Computed values

1. wurtzite aluminium nitride, N–Y defect pair (N_i–Y_Al), charge 0, spin 1/2, about Cs symmetry, nucleus: Al with 4 N at 1.79 to 1.88 Å, 1.79 Å from the atom with the most spin, mean of 2 alike: DD-PBE0 on HSE06 geometries quadrupole coupling eQVzz/h of ²⁷Al 5.43 MHz, net spin on the atom (in its Voronoi cell) 0.020 electrons